Computed values

crystal	space group	method	theoretical band gap [eV]
barium lanthanum neptunium oxide Ba2LaNpO6	P21/c, no. 14	hybrid DFT (HSE06)	3.15
thorium rhodium boride Th2Rh6B	Fm-3m, no. 225	DFT (r2SCAN)	0.00
Sr2AgSbO6	P21/c	hybrid DFT (HSE06)	2.50
MgCrSF5	P-1, no. 2	hybrid DFT (HSE06)	2.04